MS0 run on Hg11CdS12 (Pm, No. 6) (remark: doubtful: it includes the strain energy of another functional's geometry) finished: mixing enthalpy with respect to R3m CdS and R3m HgS = 0.855 meV/atom